DFT results

| crystal | space group | method | N_4d(EF) of Y in states/(eV·Y atom) | N_3d(EF) of Sc in states/(eV·Sc atom) | N_3d(EF) of Fe in states/(eV·Fe atom) |
|---|---|---|---|---|---|
| YScFe₄ | F4̄3m, No. 216 | r2SCAN | 0.69 | 1.05 | 0.81 |